Computed values

| compound | space group | case | method | remark | result |
|---|---|---|---|---|---|
| diamond-cubic Ge | #227 | substitutional Os dopant, in its lowest form at each charge | r²SCAN | - | Ω$_{rel}$ at q = 0 -3.1 Å3; rate of change of formation energy with (001) in-plane biaxial tensile strain at charge 0 18 meV/%; dE_f/dε (uniaxial stress ∥ [110], tensile ε > 0, q = 0) 9 meV/% |
| OCFO* → CO$_{2}$* + F* on Ir(100) | - | - | optB88-vdW//rev-vdW-DF2 | the same calculation in rev-vdW-DF2 missed its lab check; the saddle is mainly another motion than the bond's breaking | E$_{a}$ from the adsorbed reactant 0.95 eV |
| amorphous In-Ga oxide (In:Ga = 1:1) | - | O atom (bonded to 2 In and 2 Ga; 3.25 Å from the defect) at interstitial H (charge +1; as a hydroxyl; nearest metals Ga at 2.3 Å, Ga at 2.5 Å, In at 2.7 Å, In at 2.8 Å and Ga at 3.3 Å) | r²SCAN | not checked against measurements; a learned potential made the glass; includes a lasting rearrangement of the glass; without the cell's charged background, about 0.2 eV higher per unit of positive charge; with the core hole its sign may differ | initial-state O 1s core-level shift (CLS) from the mean O binding energy in the defect-free film 0.20 eV; initial-state chemical shift of the O 1s XPS binding energy from the same atom's defect-free value -0.11 eV |
| reaction AlH(EtCp)* → AlH* + (EtCp)* on Al/Ru-terminated RuAl(110) | - | - | r2SCAN+rVV10//rev-vdW-DF2 | this method puts whole depositions too far uphill; an adsorbate's ring lies on the surface, and has nearly left its metal; the slab's lower magnetic state isn't used | ΔE$_{rxn}$ (species adsorbed separately) -0.19 eV |
| the reaction SiH4* + I* → SiH3* + HI* on Mo(110) precovered with 6.2 I per nm² | - | 1.12 nm² cell | optB88-vdW//rev-vdW-DF2 | not checked against measurements; the layer rearranges into a higher form than its reference, and a lower one may exist; it may split as it lands; an adsorbed state may be short-lived | ΔE$_{rxn}$ (species adsorbed separately) 1.04 eV |
| monoclinic ZrO$_{2}$ | - | Cd-for-Zr substitution, net spin 2 μB at charge +2 and 1 μB at charge +1 | HISS | the same atoms are lower as another defect | mass-weighted displacement ΔQ between charge states +2 and +1 3.03 amu^½ Å; maximum atomic displacement between charge states +2 and +1 0.17 Å |
| HfZrO$_{4}$ | #7 | Sr-for-Hf substitution neighboring a N-for-O substitution, polar orthorhombic phase, Hf and Zr in alternate (001) planes, charge +2, spin 1/2, on the O site with 2 Hf and 1 Zr at a mean 2.11 Å, about C1 symmetry, nucleus: Sr with 7 O at 2.26 to 2.79 Å and 1 N at 2.53 Å, part of the defect, 2.53 Å from the atom with the most spin | HSE | the isotropic part lacks core polarization | smallest-magnitude principal value of the ⁸⁷Sr hyperfine tensor 0.65 MHz; principal HFCC A(⁸⁷Sr), intermediate in magnitude 2.30 MHz; ⁸⁷Sr principal hyperfine coupling constant of largest magnitude 2.45 MHz |
| monoclinic HfO$_{2}$ | #14 | Lu-for-Hf substitution neighboring a F-for-O substitution, in its lowest form at each charge | HSE | not checked against measurements | relaxation volume for q = +1, E$_{F}$ at the VBM 4.8 Å3; defect relaxation volume in charge state +1 at E$_{F}$ = E$_{CBM}$ 4.9 Å3 |